Formula	Symmetry	Case	expt.	Method	Enthalpy of formation [eV atom⁻¹]
francium cesium selenide FrCsSe₂	I-4m2	-	-	DFT (r2SCAN)	-1.0
lanthanum gold arsenide LaAuAs₂	P2₁/m	-	-	DFT (r2SCAN)	-0.9
IrSiB₂P₅	P1	-	-	DFT-PBE	-0.4
(NH4)2S4	C2	-	(NH4)2S4 (phase not stated): formation enthalpy -0.214 eV/atom	r2SCAN+rVV10	-0.3
Tl₂SiS₃	P-1	-	-	rev-vdW-DF2	-0.6
KBaBi intermetallic	F-43m	-	-	r2SCAN+rVV10	-0.9
PaSbTe	P4/nmm	no spin	-	r2SCAN+rVV10	-0.8
sodium copper magnesium fluoride Na₂CuMgF₆	P2₁/c	-	-	DFT (r2SCAN)	-2.9
CsReON₂	Pbcm	-	-	DFT (r2SCAN)	-0.9
thallium cadmium selenide Tl₂Cd₃Se₄	P-4m2	-	-	r2SCAN+rVV10	-0.6
Mn₂NiCu₂ intermetallic	C2/m	-	-	DFT (r2SCAN)	-0.1
potassium thallium sulfide KTl₅S₃	P31m	-	-	r2SCAN+rVV10	-0.6
β-Fe₂O₃	-	-	Fe2O3 (trigonal, R-3c): formation enthalpy -822.2 kJ/mol (293 K)	r2SCAN+U	-1.7
scandium platinum aluminum silicide Sc₃Pt₃Al₂Si	P-62m	-	-	DFT (r2SCAN)	-1.1
BaZr(BO₃)₂	P6₃/m	-	-	r2SCAN+rVV10	-3.2
delafossite AgCoO₂	R-3m	-	-	DFT (r2SCAN)	-1.0